Computed values

HfO2 [Pca21], N on O's site next to Y on Hf's site, charge 0, at a 3-fold site of O, C1 symmetry
functional: PBEsol at r2SCAN's lattice
d(N–O) at the defect: 1.524 Å

baddeleyite (zirconium(IV) oxide), Ga–N defect pair (Ga_Zr–N_O), charge state +3, 3-fold coordinated O site, C1 symmetry
functional: PBEsol at r2SCAN's lattice
shortest N–O bond length at the defect: 1.302 Å